Calculated properties

1. rutile stannic oxide (space group P4_2/mnm, tetragonal), Ta–Ga complex (TaSn–GaSn), charge +1, spin 1/2, about Cs symmetry, nucleus: Sn with 6 O at 2.05 to 2.09 Å, 4.86 Å from the atom with the most spin, mean of 2 alike: HSE06 (remark: the isotropic part lacks core polarization) a_iso(¹¹⁹Sn) 12.4 MHz, A_dip(¹¹⁹Sn) (A∥ = A_iso + 2A_dip) -0.62 MHz